Simulation summary

We ran rev-vdW-DF2//r2SCAN+rVV10 on the reaction [C4H7O]* + Mo(NtBu)2(NMe2)2 → NMe2* + [C4H7O]Mo(NtBu)2(NMe2)* (Mo(NtBu)2(NMe2)2 = bis(tert-butylimido)bis(dimethylamido)molybdenum) at a full inhibitor layer of butanal (bound by butanal → C4H7O* + ½ H2; 4.0 per nm²), less one molecule per cell, on W(110) (clean surface) (supercell area of 1.48 nm²) (remark: not checked against measurements) and found that its reaction energy (from the separated reactants to the adsorbed products) is -0.09 eV.
When the gas-phase protonolysis TS for MoOCl₃ + HI → MoOCl₂I + HCl (via the spin-doublet route) is calculated with ωB97X-D3(BJ), the Mo-Cl distance (breaking bond) is 2.42 Å, the Mo-Cl Mayer bond order (breaking bond) is 0.72, the H-I distance (breaking bond) is 1.77 Å, the H-I Mayer bond order (breaking bond) is 0.63, the Mo-I distance (forming bond) is 2.78 Å and the Mo-I Mayer bond order (forming bond) is 0.69.
We ran HSE06 on r2SCAN geometries on an O atom (bonded to 4 In; 3.26 Å from the defect) at interstitial H (charge -1; as a hydroxyl; nearest metals Zn at 2.4 Å, Zn at 2.5 Å, In at 2.7 Å, In at 2.7 Å and In at 3.5 Å) in amorphous In-Zn-O with In:Zn = 5:1 (remark: such values missed their lab check; a learned potential made the glass; it may ionize in a larger cell; metals trap two of the electrons, and in HSE06 such forms are almost never as stable as charge +1; includes a lasting rearrangement of the glass) and found that its quadrupole coupling C_Q of ¹⁷O is -3.06 MHz.
When acetic acid adsorbed on amorphous InGaZnO4 with 6.9 OH per nm² (non-dissociative adsorption, θ = 0.86 nm⁻²) is calculated with RPBE-D3//r2SCAN+rVV10 (remark: not checked against measurements; one small patch, and a learned potential made the glass; the surface is metastable, as it has a lower form), the adsorption energy (negative if bound) is -0.94 eV.
When a substrate-free alpha-Al₂O₃ film (R3̄c corundum) with (0001) orientation and 8 layers of cations (indexed with a = 4.8 Å, b = 4.8 Å, c = 13.0 Å, coverage of 1 H₂O per 20 Å² on each surface) is calculated with one-shot HSE06 on r2SCAN+rVV10 orbitals and geometries (remark: not checked against measurements; sensitive to the arrangement of H; the k-mesh can miss a band edge), the electron affinity (from the bulk band edge, mean of both faces) is 0.48 eV.
We ran LDA on a stack of MoS2, MoS2 and WS2 (bottom to top) in AbA BcB CaC stacking (registry given bottom first, anions in caps, strained to a shared lattice constant a) (remark: not checked against measurements; the LDA lacks long-range dispersion) and found that its interlayer binding energy (per interface) is 12.54 meV/Å².
We ran r2SCAN+rVV10//rev-vdW-DF2 on Al(N(CH₃)₂)2Cp adsorbed on the Al/Ni-terminated NiAl(110) surface (remark: the same calculation in rev-vdW-DF2 missed its lab check) and found that its formation energy (against Al(N(CH3)2)2Cp(g)) is -2.69 eV and its formation energy (against Al(s), CH4(g), NH3(g) and H2(g)) is 7.76 eV.
We ran B3LYP-D4/C-PCM on Si(CH₃)(OH)₂-OSi(OH)₃ (solvent: water) (dash indicates the target bond, before onset of attack) and found that its Si-O distance (bond to the leaving group) is 1.644 Å.
When the initial uptake of HfCl4 after the inhibitor trimethylamine (100 Pa; a layer with a one-molecule gap in each cell wherever it stays) on clean Ru(0001) vs. amorphous HfO₂ with 6.7 OH/nm² (partial pressure of the precursor: 10 Pa) is calculated with transition-state theory on optB88-vdW//r2SCAN+rVV10 (no better than guessing on published processes) (remark: r2SCAN+rVV10 missed its lab check on sticking probabilities; first steps on ideal surfaces, not a film's selectivity; one patch of a glass that a learned potential made; this approach missed its lab check on selectivity; uptake on HfO2 may be too high; uptake on Ru(0001) may be too high), the log10 of the uptake rate on Ru(0001) over that on HfO2 (150 °C) is 0.0 and the log10 of the uptake rate on Ru(0001) over that on HfO2 (250 °C) is 0.0.
When a lanthanum dopant on a silicon site in 3C-SiC is calculated with r2SCAN with HSE06 band edges (remark: a lower state may be missing; a further charge may be stable; this method missed its lab check), the highest stable charge is 1 e.
We ran rev-vdW-DF2//r2SCAN+rVV10 on BCl3 adsorbed on Si(100)-(2×1), with one OH and one H on each dimer, and every OH on the same side of the row (coverage 0.85 per nm², intact) (remark: not checked against measurements; at best metastable, as a reacted form is lower in r2SCAN+rVV10) and found that its adsorption energy (negative if bound) is -1.00 eV.
When cleavage through a sheet of Ir on Cu sites in the (111) plane of Cu (space group Fm-3m) (4.52 Ir per nm² or 1 per 4 primitive cells of the plane, neutral cell, cut between atomic planes 2.06 Å apart) is calculated with PBEsol on rescaled r2SCAN geometries (remark: the same calculation in r2SCAN missed its lab check), the change in the relaxed work of separation per Ir atom (its segregation energy from the crystal to the new surface, negative if it embrittles) is 0.32 eV and the relative change in the relaxed work of separation (from the pure crystal's) is 7.0 %.
When a phosphorus dopant on an indium site in bixbyite In₂O₃ (lowest-energy configuration for each charge state) is calculated with r²SCAN (remark: not checked against measurements), the relaxation volume (charge +2, Fermi level at the valence band top) is -2.8 Å³, the relaxation volume (charge +2, Fermi level at the conduction band bottom) is 8.0 Å³, the slope of the formation energy with tensile biaxial strain in the (001) plane (charge +2, Fermi level at the valence band top, minimum over orientations) is -36 meV/%, the slope of the formation energy with tensile biaxial strain in the (001) plane (charge +2, Fermi level at the valence band top, maximum over orientations) is 67 meV/%, the slope of the formation energy with tensile strain under uniaxial stress along [110] (charge +2, Fermi level at the valence band top, minimum over orientations) is -64 meV/% and the slope of the formation energy with tensile strain under uniaxial stress along [110] (charge +2, Fermi level at the valence band top, maximum over orientations) is 39 meV/%.
We ran ωB97M-V//ωB97X-D3(BJ) on gaseous Ru(Me-amd)(CO) (name: carbonyl(N,N'-dimethylacetamidinato)ruthenium) (remark: spin-contaminated) and found that its change in the anion's energy on relaxing from the neutral's geometry is -0.27 eV.
When MoI₂ surface species on a Mo₃Si(110) slab with silicon termination is calculated with rev-vdW-DF2, the net Bader charge on the adsorbate is -0.33 e, the work function change on adsorption (one adsorbate per 1.35 nm²) is 0.13 eV and the highest harmonic wavenumber of the adsorbate is 211 cm-1.
When the reaction Al(N(CH3)2)2* + TiBr4* → Al(N(CH3)2)2Br* + TiBr3* on Al-terminated γ-TiAl(110) is calculated with r2SCAN+rVV10//rev-vdW-DF2 (remark: this method puts whole depositions too far uphill; the energy of spin polarization is rev-vdW-DF2's; the slab's lower magnetic state isn't used), the reaction energy (each species adsorbed separately) is 0.03 eV.